Calculated properties

Compound & Case & Theory & Remark & Result \\
\hline
the gas-phase reaction BiCl3 + H2O → BiCl2(OH) + HCl & - & r²SCAN-D4//PBE0-D3(BJ) & not checked against measurements; the saddle lies below the separated products; the barrier from the reactants' complex may be much higher & Δ‡H (one step, 298 K, from separated reactants) 22.8 kJ mol⁻¹ \\
gas-phase reaction Si(CH3)3(OC(CH3)(CHC(CH3)(O))) → Hacac + Si(CH2)(CH3)2 & Hacac: acetylacetone (enol) & r²SCAN-D4//PBE0-D3(BJ) & the same calculation in ωB97M-V missed its lab check on main-group barriers & ΔH‡(298 K), single step 287.3 kJ mol⁻¹ \\
the gas-phase reaction Y(NMe2)3 + NH3 → Y(NH2)(NMe2)2 + HNMe2 & - & r²SCAN-D4//PBE0-D3(BJ) & not checked against measurements; the saddle lies below the separated products; the reactants first form a complex; the barrier from the reactants' complex may be much higher & Δ‡H (one step, 298 K, from separated reactants) -64.6 kJ mol⁻¹ \\
gas-phase reaction CH3CH(OH)CH2NCH2 → CH3CHCHNCH2 + H2O & - & r²SCAN+rVV10//PBE0-D3(BJ) & the same calculation in ωB97M-V missed its lab check on main-group barriers & ΔH‡(298 K), single step 233.3 kJ mol⁻¹ \\
gas-phase oxidative addition of CH$_3$OH to Rh(acac) to form RhH(CH$_3$O)(acac) & acac: acetylacetonate & ωB97M-V//ωB97X-D3(BJ) & this method missed its lab check on activation energies; a ground state's spin is unsure & H(TS) − H(separated reactants) at 298 K on the triplet (S = 1) surface 54.9 kJ mol⁻¹ \\
homogeneous gas reaction in which CuCl oxidatively adds NH$_3$ to afford CuH(NH$_2$)Cl & - & PBE0-D3(BJ)//ωB97X-D3(BJ) & the same calculation in ωB97M-V missed its lab check on activation energies & H(TS) − H(separated reactants) at 298 K on the triplet (S = 1) surface 241.0 kJ mol⁻¹ \\
gas-phase abstraction Co(tmeda)Cl2 + CH3 → Co(tmeda)Cl + CH3Cl & tmeda: tetramethylethylenediamine & PBE0-D3(BJ)//ωB97X-D3(BJ) & the same calculation in ωB97M-V missed its lab check on activation energies & H(TS) − H(separated reactants) at 298 K on the triplet (S = 1) surface 88.7 kJ mol⁻¹ \\
the gas-phase reaction SiCl2(CH3)2 → SiCl(CH2)(CH3) + HCl & - & optB88-vdW//PBE0-D3(BJ) & the same calculation in ωB97M-V missed its lab check on main-group barriers; the saddle lies below the separated products & ΔH‡(298 K), single step 292.4 kJ mol⁻¹ \\